Computed values

Formula & Space group & Case & Theory & Remark & Result & expt. \\
\hline
WCrO4 & Cmmm & Mo substituting for W, 1 in 4 & r2SCAN+rVV10 & not the ground state; doubtful: the cells may differ in a second way, such as a distortion that only some of them made, so their differences needn't come from the stated change & DOS within ~0.4 eV of E$_{F}$ 0.155 states/eV per atom; spin polarization near the Fermi level 52.58 %; net spin magnetic moment per cell 14 μ_B & - \\
Ba$_{4}$Bi$_{2}$O(100) surface & No. 107 & 5.2 Å film & DFT-HSE06 & - & EA 1.47 eV & - \\
Cd$_{3}$Zn$_{2}$S$_{2}$Te$_{3}$ & No. 44 & - & PET-OMAD-S (machine-learned potential) & - & volume 27.6 Å³ per atom & - \\
Au$_{5}$Ag$_{6}$Ga & - & (001)-cut slab, about 12 Å thick ({110} on the underlying tetragonal axes), with Li for the outermost Ag & WC & doubtful & DOS within ~0.2 eV of E$_{F}$ 0.329 states/eV per atom & - \\
LiLa$_{2}$FeO$_{6}$ & No. 148 & point defect $\mathrm{Mo_{Fe}}$, 1 in 4 & MS0 & not the ground state; doubtful: it includes the strain energy of another functional's geometry & substitution energy -3.16 eV & - \\
Ca$_{3}$AuIn$_{3}$Ge$_{2}$ & No. 157 & point defect $\mathrm{V_{Ge}}^{0}$, 27-atom cell & DFT-r2SCAN & - & average nearest-neighbor outward relaxation at the defect site -0.021 Å; maximum atomic displacement in the host lattice 0.096 Å & - \\
TaNbSi(110) surface & No. 69 & 6.6 Å film & PET-MAD-S 1.6 (machine-learned potential) & - & surface energy γ 2.68 J m-2 & - \\
Sc$_{4}$Te$_{4}$Se(110) surface & No. 12 & 11.3 Å film & DFT-r2SCAN & - & surface energy γ 0.96 J m-2 & - \\
TiNb2Mo3 & P4/mmm & Cr substituting for Nb, 1 in 8 & DFT-r2SCAN & - & DOS within ~0.4 eV of E$_{F}$ 0.977 states/eV per atom & - \\
Sr$_{3}$Zn$_{2}$Sn$_{4}$ & No. 12 & - & DFT-PBEsol & - & lowest optical-branch frequency at the BZ center (negative for an imaginary mode) 23.87 cm⁻¹ & - \\
Mg2ZrRh & F-43m & In substituting for Mg (next to 4 Mg and 4 Zr), 1 in 16 & vdW-DF2 & - & DOS within ~0.4 eV of E$_{F}$ 0.792 states/eV per atom & - \\
Sc$_{5}$In$_{2}$Al(100) surface & No. 139 & 11.1 Å film & r2SCAN+D3(BJ)-ATM & - & surface energy γ 1.32 J m-2 & - \\
CaPt$_{3}$Si & No. 107 & point defect $\mathrm{O_{i}}^{0}$, 25-atom cell, from the pure elements & AM05 & doubtful: it includes the strain energy of another functional's geometry & E$_{f}$ -1.15 eV & - \\
RhCu$_{3}$Ga$_{3}$(0001) surface & No. 176 & 10.3 Å film & HISS & doubtful: it includes the strain energy of another functional's geometry & surface energy γ 1.09 J m-2 & - \\
Mn3Ga2Al & Cmmm & neutral Mn vacancy (next to 2 Al, 6 Ga and 4 Mn), 36-atom cell, from the pure elements & DFT-HSE06 & doubtful: it includes the strain energy of another functional's geometry & E$_{f}$ 0.05 eV & - \\
MnCo$_{4}$Ge$_{6}$ & No. 121 & - & DFT (LDA) & doubtful: it includes the strain energy of another functional's geometry & formation enthalpy -0.20 eV per atom & - \\
NiAs-type cobalt(II) sulfide(10$\bar{1}$0) surface & No. 194 & 5.7 Å film & DFT-HSE06 & - & workfunction 5.57 eV & CoS (P63/mmc): work function = 4.21 eV (powder, UPS) \\
NaCl-type americium phosphide(001) surface & - & 11.2 Å film & MS-B86bl & - & total magnetic moment per atom 3.00 μB per atom & - \\
NaNdSe$_{2}$(11$\bar{2}$0) surface & No. 166 & 8.4 Å film & DFT-PBEsol & - & IP 4.24 eV & - \\
PdCu$_{4}$ & No. 12 & point defect $\mathrm{B_{i}}^{0}$, 30-atom cell & HSEsol & - & DOS within ~0.4 eV of E$_{F}$ 0.243 states/eV per atom & - \\
YbNi4As2 & P42/mnm & (001) surface, 5.5 Å film & DFT-PBEsol & - & workfunction 4.13 eV & - \\
Y$_{2}$Sb & - & (001)-cut slab, about 8 Å thick, with Sc for the outermost Y & DFT-PBEsol & - & workfunction 3.14 eV & - \\
TaNbV$_{2}$N$_{4}$ & No. 187 & point defect $\mathrm{O_{N}}$ (next to 3 Ta and 3 V), 1 in 16 & OFR2 & doubtful: it includes the strain energy of another functional's geometry & substitution energy -0.95 eV & - \\
HgZn2S3 & Imm2 & - & DFT-r2SCAN & - & volume 21.5 Å³ per atom & - \\